Simulation summary

## 1T-SnSe2 in P-3m1, sheet, 1 layer
PBE+D3(BJ) results
ionisation energy: 5.96 eV

## AlN, (10$\bar{1}$0) surface plane, t$_{film}$ = 8.1 Å
DFT-PBEsol results
ionisation energy: 5.68 eV
measured: AlN (P63mc): ionisation energy = 9.5 eV (air-exposed epitaxial film, unchanged after sputter and anneal, synchrotron ARUPS)